Calculations on Au2Pd4Ti in C2/m with DFT-r2SCAN yield a density of states at the Fermi energy including spin-orbit interaction of 0.64 per eV per atom.
With r²SCAN shifted to the HSE06 gap, we obtain for PbZrO3 in Imma an index of refraction for a-polarized light (589 nm) of 2.44, an index of refraction for b-polarized light (589 nm) of 2.48 and a refractive index for 589 nm light polarised parallel to the c-axis of 2.47. In the lab, PbZrO3 (Pbam) shows a refractive index of 2.18 (at 589 nm, middle principal value) and a refractive index of 2.2 (at 589 nm, greatest principal value).
With DFT-r2SCAN, we obtain for TiAuZn in P-6m2 a L* value of 80, an a* (CIELAB colour) of -2, a CIELAB b* of 5 and a C* (CIELAB color) of 5.
With r²SCAN+rVV10 shifted to the HSE06 gap, we obtain for SnBaSiS4 in P2_1/m an index of refraction for b-polarized light (589 nm) of 2.65, a refractive index (589 nm, 15° from c) of 2.67 and a refractive index at 589 nm for light polarized at 37° to a of 2.74.
With DFT-r2SCAN, we obtain for Sn2GaHf6 in P-62m a minimum hafnium–gallium bond distance d_min of 2.67 Å and a minimum hafnium–tin bond distance d_min of 2.93 Å.
With DFT-r2SCAN, we obtain for Sn4AgIr2 in R-3m a zz component of the Ag electric-field-gradient tensor in its principal axis system of -14.6 ×10²¹ V/m² and an asymmetry parameter of the electric field gradient at Ag of 0.00.
With DFT-r2SCAN, we obtain for Al3RuLa3Si2 in P-62m a bulk elastic modulus of 78 GPa.
Calculations on Ca5Ge3F in I4/mcm with DFT-HSE06 yield a calculated electronic band gap of 0.00 eV.
With DFT-r2SCAN, we obtain for Ga4Ru5Mn in P4/mmm a ⟨V_Bader⟩(Mn) of 9.9 Å^3, a ⟨V_Bader⟩(Ru) of 16.2 Å^3 and a ⟨V_Bader⟩(Ga) of 10.8 Å^3.
With r²SCAN+U, we obtain for MnGeTeO6 in P312 a minimum germanium–oxygen bond distance d_min of 1.90 Å, a minimum tellurium–oxygen bond distance d_min of 1.93 Å and a minimum manganese–oxygen bond distance d_min of 2.24 Å.
Calculations on ScMgCuSe3 in P2_1/m with DFT-r2SCAN yield a G of 15.7 GPa, a Young's modulus E of 43.4 GPa, a transverse contraction ratio of 0.38, a mass density of 5.01 g/cc, a B of 61.1 GPa and a universal anisotropy index A^U of 21.
Calculations on ZnCuRb2F6 in P4/mmm with DFT-HSE06 yield a calculated electronic band gap of 2.47 eV.